*CH2CH → *CH2C + *H over Rh(211) by rev-vdW-DF2 (remark: this method missed its lab check) → reaction barrier measured from the adsorbed reactant 0.30 eV
*CH3CO → *CH3C + *O over Ru(10-11) by rev-vdW-DF2 (remark: this method missed its lab check) → reaction barrier measured from the adsorbed reactant 0.52 eV
the reaction Ni(Me-amd)* → Ni* + Me-amd* on Si-terminated NiSi2(111), Me-amd: N,N'-dimethylacetamidinate by r²SCAN+rVV10//rev-vdW-DF2 (remark: the same calculation in rev-vdW-DF2 missed its lab check; a much lower path may exist) → reaction barrier measured from the adsorbed reactant 1.33 eV
Mo(acac)3 → Mo(CH3C(O)CC(CH3)O)(acac)2 + H (reactant and products adsorbed on Mo(110)), acac: acetylacetonate by RPBE//rev-vdW-DF2 → reaction barrier measured from the adsorbed reactant 0.63 eV, ETS − E(gas-phase reactant) -1.36 eV